Simulation summary

formula  case  method  result
gas-phase reaction MoO2(acac)2 + SiH3NHSiH3 → MoO(N(SiH3)2)(acac)2(OH)  second reactant: a molecular model of an imide bridge; surface modeled: silicon nitride; acac: acetylacetonate  ωB97X-D3(BJ)  q_Hirshfeld(Mo) in the first reactant 0.93 e; internuclear distance of the reacting H–N bond in the second reactant 1.01 angstrom; Mayer bond order of the reacting H-N bond in the second reactant 0.91
Mo(C₆H₆)(CO)₂ + CH₃OH → MoH(C₆H₆)(CH₃O)(CO)₂ (gas phase, oxidative addition)  -  ωB97X-D3(BJ)  q_Hirshfeld(Mo) in the first reactant 0.32 e; internuclear distance of the reacting O–H bond in the second reactant 0.96 angstrom; Mayer bond order of the reacting O-H bond in the second reactant 0.98; charge on the oxygen centre in the second reactant by Hirshfeld partitioning -0.26 e